pristine Pt(111), surface Pt atom (bonded to 9 Pt, and to Ru of the adsorbate; 0.1 Å above the adsorbate-free surface's top heavy atom; one of 2 alike) beside the adsorbed product of the step RuCp2 → Ru(C5H5)* + C5H5*, surface coverage 0.94 nm⁻²
functional: PBEsol ΔSCF on r2SCAN+rVV10 geometries
remark: its lab check passed, but had no case like this; the program warned about the relaxation's electronic state; the product may have lower forms
Pt 4f7/2 core-level binding energy relative to E$_F$ (calibrated against one experimental peak): 70.72 eV
Pt 4f7/2 core-level shift with respect to the substrate line: -0.35 eV

clean RuAl(110) surface, Pt atom (in C8H12Pt; bonded to 3 C, and to Al and 2 Ru of the surface) of reacted Pt(MeCp)Me3 (split into C8H12Pt (on Al and Ru), CH3 (on Al and Ru) and H (on Ru)), surface coverage 1.00 nm⁻²
functional: r2SCAN ΔSCF on r2SCAN+rVV10 geometries
remark: its lab check passed, but had no case like this; its calibration, in a metal, may not carry over; other products may be lower; less sure for a transition metal in a compound
Pt 4f7/2 core-level binding energy relative to E$_F$ (calibrated against one experimental peak): 72.20 eV

pristine Ru(0001), Pt atom (bonded to 6 C, and to Ru of the surface) of intact adsorbed Pt(MeCp)Me3, surface coverage 0.99 nm⁻²
functional: r2SCAN ΔSCF on r2SCAN+rVV10 geometries
remark: its lab check passed, but had no case like this; partly dissociated, with a bond stretched by over 18%; its calibration, in a metal, may not carry over; at best metastable, as a reacted form is lower; less sure for a transition metal in a compound
Pt 4f7/2 core-level binding energy relative to E$_F$ (calibrated against one experimental peak): 73.05 eV

bare (100)-oriented silicon surface with asymmetric dimers in a primitive (2×2) pattern, Pt atom (in C2H6Pt; bonded to 2 C, and to 2 Si of the surface) of reacted Pt(MeCp)Me3 (split into C8H13Pt (on Si) and CH3 (on Si)), surface coverage 0.85 nm⁻²
functional: PBEsol ΔSCF on r2SCAN+rVV10 geometries
remark: its lab check passed, but had no case like this; its calibration, in a metal, may not carry over; other products may be lower; less sure for a transition metal in a compound
Pt 4f7/2 core-level binding energy (CLBE, from the surface's pre-adsorption vacuum level, aligned to one measured peak): 77.42 eV

bare C54-phase TiSi$_2$(001), Pt atom (in C3H9Pt; bonded to 3 C, and to 2 Si and Ti of the surface) of reacted Pt(MeCp)Me3 (split into C3H9Pt (on Si and Ti) and C6H7 (on Ti)), surface coverage 0.64 nm⁻²
functional: RPBE ΔSCF on r2SCAN+rVV10 geometries
remark: its lab check passed, but had no case like this; the thin slab distorts; the surface is metastable, as it has a lower form; its calibration, in a metal, may not carry over; other products may be lower; less sure for a transition metal in a compound
Pt 4f7/2 core-level binding energy relative to E$_F$ (calibrated against one experimental peak): 72.87 eV